Computed values

ordered CoGe0.5Si0.5 (P2_1, no. 4), neutral interstitial nitrogen atom (N_i), 32-atom supercell, referenced to the pure elements by PET-OMat-S (machine-learned potential) -> formation energy 2.02 eV
IrTi3Si4 (Pm, no. 6), neutral silicon vacancy (V_Si) (site 4 of 4), 32-atom supercell, referenced to the pure elements by r2SCAN -> formation energy 1.55 eV
AlCl3, neutral Cl vacancy in a sheet, 32-atom cell, Al-rich by LDA -> formation energy 2.00 eV
NiPtSi2 (P4mm, no. 99), neutral platinum vacancy (V_Pt), 32-atom supercell, referenced to the pure elements by PBEsol -> formation energy 1.90 eV
ordered Ga0.5Al0.5P (Cm, no. 8), neutral aluminum vacancy (V_Al) (site 3 of 3), 36-atom supercell, referenced to the pure elements by PBEsol -> formation energy 4.83 eV
GaAlCu2O4 (P-3m1, no. 164), neutral oxygen self-interstitial (O_i), 32-atom supercell, referenced to the pure elements by LDA (remark: doubtful: it includes the strain energy of another functional's geometry) -> formation energy -0.11 eV
ordered Sn0.2Si0.8C (R3m, no. 160), neutral carbon-on-silicon antisite (C_Si) (site 2 of 4), 30-atom supercell, referenced to the pure elements by SevenNet-l3i5 (machine-learned potential) -> formation energy 4.70 eV
TaNbAl6 (C2/m), neutral Al vacancy (next to 8 Al, 2 Nb and 2 Ta), 24-atom cell, from the pure elements by PBEsol -> formation energy 2.37 eV
GaLiSe2 (R3m, no. 160), neutral selenium vacancy (V_Se) (next to 1 Ga and 3 Li), 28-atom supercell, referenced to the pure elements by PET-OMat-S (machine-learned potential) -> formation energy 1.15 eV
MgLiAs (F-43m, no. 216), neutral lithium-on-magnesium antisite (Li_Mg), 48-atom supercell, referenced to the pure elements by WC (remark: doubtful: it includes the strain energy of another functional's geometry) -> formation energy 0.80 eV
Co8NbTi3 (P-4m2, no. 115), neutral titanium vacancy (V_Ti) (next to 12 Co and 4 Ti), 24-atom supercell, referenced to the pure elements by PET-OMat-S (machine-learned potential) -> formation energy 2.95 eV
Cu2Na2TeO6 (C2/m, no. 12), neutral copper vacancy (V_Cu), 33-atom supercell, referenced to the pure elements by r2SCAN -> formation energy 2.52 eV
ordered In0.8Al0.2As (Cm, no. 8), neutral arsenic-on-indium antisite (As_In) (site 3 of 4), 30-atom supercell, referenced to the pure elements by PBE -> formation energy 1.52 eV
Ge3Si4 (Cm, no. 8), neutral silicon-on-germanium antisite (Si_Ge) (site 3 of 6), in the silicon-rich limit, using a cell of 42 atoms by PBEsol (remark: doubtful: it includes the strain energy of another functional's geometry) -> formation energy 0.01 eV
NiAl2 (P-3m1), neutral Al vacancy, 27-atom cell, Ni-rich by r²SCAN+rVV10 (remark: doubtful: it includes the strain energy of another functional's geometry) -> formation energy 1.35 eV
GeSb2S4 (R3m, no. 160), neutral antimony-on-sulfur antisite (Sb_S) (site 1 of 4), 28-atom supercell, referenced to the pure elements by rev-vdW-DF2 -> formation energy 1.21 eV
IrLaSi3 (I4mm, no. 107), neutral silicon vacancy (V_Si) (4-fold site), 25-atom supercell, referenced to the pure elements by PBE (remark: doubtful: it includes the strain energy of another functional's geometry) -> formation energy 2.08 eV
Ni2P (P31m, no. 157), neutral nickel vacancy (V_Ni) (11-fold site), in the phosphorus-rich limit, using a cell of 27 atoms by LDA (remark: doubtful: it includes the strain energy of another functional's geometry) -> formation energy -0.02 eV
SnSi2Ge3 (Cm), neutral Si-on-Ge antisite (next to 1 Ge, 1 Si and 2 Sn), 36-atom cell, from the pure elements by SevenNet-0 (machine-learned potential) -> formation energy 0.13 eV
Na6O2BrCl (Fm-3m), neutral Br-on-Cl antisite, 40-atom cell, from the pure elements by PBE (remark: doubtful: it includes the strain energy of another functional's geometry) -> formation energy 0.33 eV
Cu3N (Pm-3m, no. 221), neutral nitrogen vacancy (V_N), in the copper-rich limit, using a cell of 32 atoms by SevenNet-l3i5 (machine-learned potential) -> formation energy 1.39 eV
ordered Sn0.5Si0.5O2 (P2, no. 3), neutral interstitial lithium atom (Li_i), 36-atom supercell, referenced to the pure elements by PBEsol -> formation energy -2.41 eV
CdHgScNa (P4mm, no. 99), neutral scandium-on-cadmium antisite (Sc_Cd), 32-atom supercell, referenced to the pure elements by PBE (remark: doubtful: it includes the strain energy of another functional's geometry) -> formation energy 0.81 eV
tetragonal SiS2 (I-42d, no. 122), neutral silicon self-interstitial (Si_i), in the silicon-rich limit, using a cell of 30 atoms by LAK (remark: doubtful: it includes the strain energy of another functional's geometry) -> formation energy 3.90 eV